1. Ba0.5Sr0.5Hf0.25Ti0.75O3/LaSc0.25In0.75O3 on NdScO3(001): a dielectric-dependent hybrid with spin–orbit coupling valence-band offset (Ba0.5Sr0.5Hf0.25Ti0.75O3 minus LaSc0.25In0.75O3) -0.015 eV, calculated band gap of Ba0.5Sr0.5Hf0.25Ti0.75O3 3.475 eV, calculated band gap of LaSc0.25In0.75O3 5.517 eV